DFT results

We ran PET-OMAD-S (machine-learned potential) on Cu2PdSn in P4/mmm and found that its K0 is 133 GPa. When HfZrCO in R3m is calculated with PBEsol, the K0 is 215 GPa. When InAlPAs in R3m (+0.5% biaxial strain in the (0001) plane) is calculated with r²SCAN, the lattice strain perpendicular to the (0001) planes is -0.263 %. We ran LDA on NiMoP2 in P63/mmc, No. 194 and found that its density of states within about 0.2 eV of the Fermi energy is 0.278 states/eV per atom. When Mg2Cd4S3Se3 in P3m1, No. 156 (+2% biaxial strain in the (0001) plane, other dimensions held) is calculated with PBEsol (remark: without LO-TO splitting), the highest optical phonon frequency at Γ is 342 1/cm. We ran HSEsol on GeSi2 in I41/amd (+2.4% biaxial strain in the (001) plane) and found that its computed minimum vertical band gap is 0.596 eV. We ran RPA@r2SCAN on HfZrB4 in P6/mmm, No. 191 and found that its formation energy is -1.05 eV/atom. When BaAu2Al3 in P6/mmm, No. 191 is calculated with HSE06 (remark: doubtful: it includes the strain energy of another functional's geometry), the formation energy is -0.51 eV/atom. We ran TPSS on Hf4GaGe in I422, No. 97 and found that its density of states within about 0.4 eV of the Fermi energy is 0.767 states/eV per atom. We ran PET-OMAD-S (machine-learned potential) on In4PAsSb2 in P-42m, No. 111 and found that its stiffness matrix element C44 is 28.48 GPa, its Poisson's ratio νH in the Hill approximation is 0.303, its HV (empirical estimate) is 3.303 GPa, its polycrystalline longitudinal elastic wave velocity vl is 3.753 km s⁻¹, its isotropic aggregate VS is 1.994 km s⁻¹ and its θD from elastic constants is 212.3 K. When Rb2BaThS4 in P2/m, No. 10 is calculated with HSE06, the computed VBM–CBM gap is 3.20 eV. We ran r²SCAN on Cs2Li4LaAcAs4 in C2/m, No. 12 and found that its formation energy is -1.08 eV/atom. When CaN6 in Fddd, No. 70 is calculated with SevenNet-l3i5 (machine-learned potential), the volume is 13.7 Å3/atom. When solid hydrogen peroxide (HO) (at 8 GPa) is calculated with rVV10, the computed minimum vertical band gap is 4.421 eV. When Mn3Co4Zn in R-3m, No. 166 is calculated with HSE06, the density of states within about 0.2 eV of the Fermi energy is 0.260 states/eV per atom, the degree of spin polarisation around EF is 4.03 % and the largest atomic spin magnetic moment is 4.049 μ_B. We ran r²SCAN on Cu2MgSnS2Se2 in C2 and found that its density ρ is 4.592 g/cm^3, its average nearest-neighbor distance ⟨dNN⟩ is 2.370 Å, its lattice constant a is 12.45 Å, its length of lattice vector b is 5.651 Å, its cell parameter along the c axis is 5.667 Å and its angle β between the conventional lattice vectors a and c is 116.8 degrees.